* Ni2YLa2B2N3 in I4/mmm: MACE-MPA-0 (machine-learned potential) min. optical phonon freq. at Γ (imag. as negative) -86.76 cm⁻¹
* IrBi2 in C2/m: DFT-PBEsol min. optical phonon freq. at Γ (imag. as negative) 56.40 cm⁻¹
* Au4Pd2Ti in C2/m: EAM (force field) min. optical phonon freq. at Γ (imag. as negative) 64.61 cm⁻¹
* Hf2ZrPd4Si4 in Immm: DFT-PBEsol min. optical phonon freq. at Γ (imag. as negative) 89.21 cm⁻¹
* HgAg2Br4 in I-42m: DFT-PBEsol min. optical phonon freq. at Γ (imag. as negative) 27.71 cm⁻¹
* Sn3FeLa in I4mm: PET-OMat-S (machine-learned potential) min. optical phonon freq. at Γ (imag. as negative) 72.29 cm⁻¹
* Ni3Sb in I4/mmm: DFT-PBEsol min. optical phonon freq. at Γ (imag. as negative) 100.7 cm⁻¹
* SbGaS2Te in Cc: DFT-PBEsol min. optical phonon freq. at Γ (imag. as negative) 36.12 cm⁻¹
* Ag4CoSc5 in P4/mmm: MACE-MPA-0 (machine-learned potential) min. optical phonon freq. at Γ (imag. as negative) 44.95 cm⁻¹
* InAlTe3 in Cc: DFT-PBEsol min. optical phonon freq. at Γ (imag. as negative) 34.69 cm⁻¹
* Al4CuMo in P4/mmm: PET-OMAD-S (machine-learned potential) min. optical phonon freq. at Γ (imag. as negative) 154.2 cm⁻¹
* AlRbO2 in I-42d: DFT-PBEsol min. optical phonon freq. at Γ (imag. as negative) 68.64 cm⁻¹